Simulation summary

MS-B86bl gives D022 vanadium trialuminide (I4/mmm) a density of states within about 0.2 eV of the Fermi level of 0.215 states/eV per atom and a mean Fermi velocity of 1.963 10⁵ m/s.
v2-sregTM gives L12 Fe3Pt (Pm-3m) (+3% uniaxial strain along [110]) (remark: doubtful: the cells may differ in a second way, such as a distortion that only some of them made, so their differences needn't come from the stated change) a density of states within about 0.2 eV of the Fermi level of 0.786 states/eV per atom.
DFT (r2SCAN) predicts that Zr3Se (Cmcm) (+4.5% uniaxial strain along [010], other dimensions held) has a density of states within about 0.2 eV of the Fermi level of 0.713 states/eV per atom, an energy relative to the unstrained cell of 24.01 meV/atom and a uniaxial stress, positive in tension of 7.552 GPa.
hybrid DFT (HSE06) gives Pd2Te3 (R-3) a density of states within about 0.2 eV of the Fermi level of 0.377 states/eV per atom.
DFT (PBEsol) gives orthorhombic strontium molybdate(IV) (+4.5% shear deformation between [100] and [001]) (remark: doubtful) a density of states within about 0.2 eV of the Fermi level of 0.402 states/eV per atom.
DFT (r2SCAN) predicts that InPt5Co4 (P4/mmm) has a density of states within about 0.2 eV of the Fermi level of 0.744 states/eV per atom, a spin polarisation near the Fermi level of -61.41 % and a largest spin moment on one atom of 2.198 μB.
DFT (r2SCAN) gives TiNbGe2Si2 (F222) a density of states within about 0.2 eV of the Fermi level of 0.275 states/eV per atom, a shear modulus (Hill average) of 115.8 GPa, a Young's modulus (Hill average) of 276.7 GPa, a Poisson's ratio (Hill average) of 0.195, a longitudinal speed of sound in a polycrystal of 6.983 km/s and a transverse speed of sound in a polycrystal of 4.300 km/s.
hybrid DFT (HSE06) predicts that Al2Ni2PtCu (Amm2) (+0.8% uniaxial strain parallel to [001]) has a density of states within about 0.2 eV of the Fermi level of 0.296 states/eV per atom, an energy relative to the unstrained cell of 0.343 meV/atom and a uniaxial stress, positive in tension of 1.050 GPa.
r²SCAN+rVV10 predicts that Cu2Ni5Ti (I4/mmm) ((001) plane strained biaxially by -1.6%) (remark: doubtful: the average over energy may be far from the value at the Fermi level itself, and can even change the other way) has a density of states within about 0.2 eV of the Fermi level of 0.719 states/eV per atom.
DFT (PBEsol) predicts that PbSi4 (Imm2) has a density of states within about 0.2 eV of the Fermi level of 0.067 states/eV per atom, a shear modulus (Hill average) of 43.29 GPa, a Young's modulus (Hill average) of 108.1 GPa, a Poisson's ratio (Hill average) of 0.248, a longitudinal speed of sound in a polycrystal of 5.316 km/s and a transverse speed of sound in a polycrystal of 3.075 km/s.
DFT-LDA gives Co6FeSb (P4/mmm) a density of states within about 0.2 eV of the Fermi level of 1.682 states/eV per atom, a spin polarisation near the Fermi level of -20.29 % and a largest spin moment on one atom of 2.179 μB.
DFT (PBEsol) gives GaB2 (P6/mmm) a density of states within about 0.2 eV of the Fermi level of 0.157 states/eV per atom and a mean Fermi velocity of 15.83 10⁵ m/s.